Calculated properties

Compound  Space group  Case  Method  Result
Fe2Si (diiron silicide)  P-3m1, #164  -  DFT-PBEsol  average DOS within approximately ±0.2 eV of the Fermi level 0.584 states/eV per atom; spin polarisation in the vicinity of the Fermi level 52.52 %; largest atomic spin magnetic moment 2.520 Bohr magnetons; magneto-crystalline anisotropy energy per atom (positive values indicate an easy axis) -0.040 meV/atom; E_MCA/V (easy axis positive) -0.623 MJ/m³; orbital moment m_orb of the most strongly magnetic element 0.015 Bohr magnetons
Al1 Rh6 Zr1  P4/mmm, #123  -  DFT-PBEsol  average DOS within approximately ±0.2 eV of the Fermi level 0.798 states/eV per atom
Fe2 Ni4 Pd1 Pt1  P4/mmm, #123  -  DFT-HSE06  average DOS within approximately ±0.2 eV of the Fermi level 0.259 states/eV per atom; spin polarisation in the vicinity of the Fermi level -49.52 %; largest atomic spin magnetic moment 3.615 Bohr magnetons
WC (tungsten monocarbide)  P4/nmm, #129  +2.25% isotropic strain within the (100) plane  DFT-HSE06  average DOS within approximately ±0.2 eV of the Fermi level 0.369 states/eV per atom; Fermi-surface average of v_F 9.143 10⁵ m/s